Calculated properties

gas-phase ion-pair formation e⁻ + GeH2Me → GeH2⁺ (as loosely held pieces) + CH3⁻ + e⁻; PBE0-D3(BJ)//ωB97X-D3(BJ) (remark: not checked against measurements); thermochemical threshold at 0 K: 11.10 eV
electron-attachment-induced PF₃ loss from gas-phase RhH(PF₃)₄ giving RhH(PF₃)₃⁻; PBE0-D3(BJ)//ωB97X-D3(BJ) (remark: not checked against measurements); thermochemical threshold at 0 K: -0.57 eV
gas-phase dissociative electron attachment e⁻ + InH2(OSiMe3) → InH2 + OSiMe3⁻; r2SCAN-D4//ωB97X-D3(BJ) (remark: not checked against measurements); thermochemical threshold at 0 K: 1.14 eV
the gas-phase dissociative ionization e⁻ + SiMe2Br → SiMe2⁺ + Br + 2 e⁻; PBE0-D3(BJ)//ωB97X-D3(BJ) (remark: not checked against measurements); thermochemical threshold at 0 K: 10.88 eV
e + Mo(OH)₂ → OH + Mo(OH)+ + 2e (dissociative ionization, gas phase); CCSD(T)//ωB97X-D3(BJ) (remark: not checked against measurements); thermochemical threshold at 0 K: 11.91 eV
formation of the Ir(CO)⁺/H⁻ ion pair in electron collisions with free IrH(CO) molecules; PBE0-D3(BJ)//ωB97X-D3(BJ) (remark: not checked against measurements; includes a large, rough spin-orbit shift); thermochemical threshold at 0 K: 10.67 eV
gas-phase dissociative ionization e⁻ + SiEtCl → SiCl + C2H5⁺ + 2 e⁻; CCSD(T)//ωB97X-D3(BJ) (remark: not checked against measurements); thermochemical threshold at 0 K: 11.05 eV
e + BH(AsH₃) → AsH₃ + BH+ + 2e (dissociative ionization, gas phase); r2SCAN-D4//ωB97X-D3(BJ) (remark: not checked against measurements; a ground state's spin is unsure; a species has a lower, rearranged form; the neutral has a lower form); thermochemical threshold at 0 K: 10.40 eV
gas-phase dissociative electron attachment e⁻ + Mo(NtBu)F2 → MoF2 + NtBu⁻; B2GP-PLYP-D3(BJ)//ωB97X-D3(BJ) (remark: not checked against measurements); thermochemical threshold at 0 K: 4.93 eV
the gas-phase dissociative ionization e⁻ + WO(OMe)2 → WO(OMe)⁺ + OCH3 + 2 e⁻; r2SCAN-D4//ωB97X-D3(BJ) (remark: not checked against measurements; a ground state's spin is unsure); thermochemical threshold at 0 K: 12.31 eV
gas-phase dissociative ionization e⁻ + MeSO3H → CH3SO2 + OH⁺ + 2 e⁻, parent molecule: methanesulfonic acid; PBE0-D3(BJ)//ωB97X-D3(BJ) (remark: not checked against measurements); thermochemical threshold at 0 K: 16.59 eV
the gas-phase ion-pair formation e⁻ + SnS2 → SnS⁺ + S⁻ + e⁻; ωB97M-V//ωB97X-D3(BJ) (remark: not checked against measurements); thermochemical threshold at 0 K: 9.30 eV
gas-phase dissociative ionization e⁻ + WOCl4(NCMe) → WOCl3(NCMe) + Cl⁺ + 2 e⁻, NCMe: acetonitrile; B2GP-PLYP-D3(BJ)//ωB97X-D3(BJ) (remark: not checked against measurements); thermochemical threshold at 0 K: 15.55 eV
dissociative electron attachment to gas-phase SnClBr₃ yielding SnClBr₂⁻ + Br; PBE0-D3(BJ)//ωB97X-D3(BJ) (remark: not checked against measurements); thermochemical threshold at 0 K: -1.01 eV
gas-phase ion-pair formation e⁻ + n-Si4H10 → Si2H5⁺ + Si2H5⁻ + e⁻, parent molecule: tetrasilane; r2SCAN-D4//ωB97X-D3(BJ) (remark: not checked against measurements); thermochemical threshold at 0 K: 9.06 eV
gas-phase dissociative ionization e⁻ + In(vinyl)2 → In(vinyl)⁺ + C2H3 + 2 e⁻; ωB97M-V//ωB97X-D3(BJ) (remark: not checked against measurements); thermochemical threshold at 0 K: 8.93 eV
gas-phase dissociative ionization e⁻ + GaH3(SMe2) → GaH2(SMe2)⁺ + H + 2 e⁻; B2GP-PLYP-D3(BJ)//ωB97X-D3(BJ) (remark: not checked against measurements); thermochemical threshold at 0 K: 8.89 eV
dissociation of gas-phase AgCl(NH₃) on electron capture into neutral Cl and a loose fragment complex of overall formula Ag(NH₃)⁻; ωB97M-V//ωB97X-D3(BJ) (remark: not checked against measurements); thermochemical threshold at 0 K: 3.22 eV
gas-phase dissociative ionization e⁻ + ZrMe → Zr + CH3⁺ + 2 e⁻; ωB97M-V//ωB97X-D3(BJ) (remark: not checked against measurements; a ground state's spin is unsure; an atom's spin-orbit lowering may be too small); thermochemical threshold at 0 K: 12.34 eV
gas-phase dissociative electron attachment e⁻ + HfCpBr2 → HfBr2 + Cp⁻; ωB97M-V//ωB97X-D3(BJ) (remark: not checked against measurements; spin-contaminated); thermochemical threshold at 0 K: 2.82 eV
electron-induced loss of a singly charged chlorine cation from gas-phase WSCl₃ leaving neutral WSCl₂ and 2 free electrons; ωB97M-V//ωB97X-D3(BJ) (remark: not checked against measurements; a ground state's spin is unsure); thermochemical threshold at 0 K: 16.76 eV
gas-phase dissociative electron attachment e⁻ + AlH(SiMe3) → AlH + SiMe3⁻; CCSD(T)//ωB97X-D3(BJ) (remark: not checked against measurements); thermochemical threshold at 0 K: 0.58 eV
the gas-phase dissociative electron attachment e⁻ + GeHBr → GeH + Br⁻; CCSD(T)//ωB97X-D3(BJ) (remark: not checked against measurements); thermochemical threshold at 0 K: 0.13 eV
the gas-phase dissociative ionization e⁻ + SiOF(OH) → SiOF + OH⁺ + 2 e⁻; ωB97M-V//ωB97X-D3(BJ) (remark: not checked against measurements); thermochemical threshold at 0 K: 18.29 eV